{"formula": "ZnHf3N", "sg": "Cmcm, orthorhombic", "xc": "GGA-PBEsol", "phonon-limited resistivity at 300 K along the best direction [μΩ cm]": 26.67, "ratio of the highest to the lowest resistivity by direction": 4.77, "phonon-limited resistivity at 77 K by Ziman's formula [μΩ cm]": 8.75, "rise of the phonon-limited resistivity with temperature at 300 K [% per K]": 0.363, "Drude lifetime of the electrons at 300 K [fs]": 7.8, "plasma energy in PBEsol [eV]": 3.55}
{"formula": "NiLaCa", "sg": "Cmcm, orthorhombic", "xc": "r²SCAN", "phonon-limited resistivity at 300 K along the best direction [μΩ cm]": 43.78}
{"formula": "Y2BC2", "sg": "I4/mmm, tetragonal", "xc": "r²SCAN", "phonon-limited resistivity at 300 K along the best direction [μΩ cm]": 15.36}
{"formula": "Al7ZnSr2", "sg": "P4mm, tetragonal", "xc": "GGA-PBEsol", "phonon-limited resistivity at 300 K along the best direction [μΩ cm]": 12.08, "ratio of the highest to the lowest resistivity by direction": 5.99, "phonon-limited resistivity at 77 K by Ziman's formula [μΩ cm]": 2.39, "rise of the phonon-limited resistivity with temperature at 300 K [% per K]": 0.374, "Drude lifetime of the electrons at 300 K [fs]": 16.7, "plasma energy in PBEsol [eV]": 4.19}
{"formula": "Heusler Co2MnGa", "sg": "Fm-3m", "xc": "GGA-PBEsol", "phonon-limited resistivity at 300 K along the best direction [μΩ cm]": 28.22}
{"formula": "CuSr2GeSi2", "sg": "Fmmm, orthorhombic", "xc": "GGA-PBEsol", "phonon-limited resistivity at 300 K along the best direction [μΩ cm]": 40.23, "ratio of the highest to the lowest resistivity by direction": 2.89, "phonon-limited resistivity at 77 K by Ziman's formula [μΩ cm]": 8.41, "rise of the phonon-limited resistivity with temperature at 300 K [% per K]": 0.371, "Drude lifetime of the electrons at 300 K [fs]": 26.1, "plasma energy in PBEsol [eV]": 1.79}
{"formula": "Hf4NaN5", "sg": "Immm, orthorhombic", "xc": "GGA-PBEsol", "phonon-limited resistivity at 300 K along the best direction [μΩ cm]": 25.63, "ratio of the highest to the lowest resistivity by direction": 5.27, "phonon-limited resistivity at 77 K by Ziman's formula [μΩ cm]": 4.17, "rise of the phonon-limited resistivity with temperature at 300 K [% per K]": 0.430, "Drude lifetime of the electrons at 300 K [fs]": 6.6, "plasma energy in PBEsol [eV]": 4.53}
{"formula": "Sc5Se6", "sg": "C2/m, monoclinic", "xc": "r²SCAN", "phonon-limited resistivity at 300 K along the best direction [μΩ cm]": 30.12}
{"formula": "ZrTa2C3", "sg": "P-3m1", "xc": "GGA-PBEsol", "phonon-limited resistivity at 300 K along the best direction [μΩ cm]": 15.88, "ratio of the highest to the lowest resistivity by direction": 1.09, "phonon-limited resistivity at 77 K by Ziman's formula [μΩ cm]": 1.97, "rise of the phonon-limited resistivity with temperature at 300 K [% per K]": 0.437, "Drude lifetime of the electrons at 300 K [fs]": 7.4, "plasma energy in PBEsol [eV]": 6.29}
{"formula": "PdLa", "sg": "Cmcm, orthorhombic", "xc": "r²SCAN", "phonon-limited resistivity at 300 K along the best direction [μΩ cm]": 17.43}
{"formula": "CuMg2Sc", "sg": "I4/mmm, tetragonal", "case": "spin-orbit: if heavy", "xc": "r²SCAN", "phonon-limited resistivity at 300 K along the best direction [μΩ cm]": 19.51, "ratio of the highest to the lowest resistivity by direction": 1.03, "phonon-limited resistivity at 77 K by Ziman's formula in r2SCAN, with any correction for spin-orbit coupling [μΩ cm]": 3.37, "rise of the phonon-limited resistivity with temperature at 300 K in r2SCAN, with any correction for spin-orbit coupling [% per K]": 0.360, "Drude lifetime of the electrons at 300 K in r2SCAN, with any correction for spin-orbit coupling [fs]": 11.1, "plasma energy in r2SCAN, with any correction for spin-orbit coupling [eV]": 4.74}
{"formula": "YB4", "sg": "P4/mbm", "xc": "r²SCAN", "phonon-limited resistivity at 300 K along the best direction [μΩ cm]": 12.29}